DFT results

Q: What does r2SCAN+rVV10 give for the band of the rock of CH3 bonded to Si (mixed with the antisymmetric Si-C stretch of CH3 bonded to Si; the 2nd highest in wavenumber of 3 such; 2 modes per cell) at the reacting site before the step O-SiMe3* + ZrCl4 → O-ZrCl3* + SiMe3Cl (earlier: SiMe3(NMe2) binds at O-H and loses NMe2 as HNMe2) on (101) surface of α-cristobalite SiO₂ with 4.9 Q³ silanols/nm² (1.6 nm² cell) (remark: not checked against measurements)?
A: The IR intensity per cell with the field normal to the surface is 0.2 km/mol.

Task: estimate the r2SCAN+rVV10 result for the band of the umbrella of CH3 bonded to N (mixed with the antisymmetric deformation of CH3 bonded to N; 6 modes per cell) at the reacting site after the step HfCp(NMe2)3 → Hf(C5H5)(NMe2)2* + NMe2* on clean silicon (100) surface with p(2×2) dimer buckling (1.2 nm² cell) (remark: not checked against measurements; the product may have lower forms).
Answer: IR intensity per cell with the field normal to the surface 4.4 km/mol

Q: What does GGA-PBEsol give for the band of the Mo-N stretch of N bonded to Mo and Si (mixed with the Si-N stretch of N bonded to Mo and Si; twist of NH2 bonded to two Si; one mode per cell) at the reacting site before the step N-MoF5* + NH3 → N-MoF4(NH2)* + HF (earlier: MoF6 binds at N-H and loses F as HF; one surface proton had also moved) on β-Si₃N₄(0001) covered with NH₂ (6.0 nm⁻²) and NH (6.0 nm⁻²) (1.5 nm² cell) (remark: not checked against measurements)?
A: The IR intensity per cell with the field normal to the surface is 220 km/mol.